Sn4SiSe10 [P-3m1] by rVV10 -> theoretical E$_{g}$ (direct) 0.605 eV
Hf3ZrO8 [P-42m], -3.6% biaxial strain in the (001) plane, other dimensions held by WC -> theoretical E$_{g}$ (direct) 4.497 eV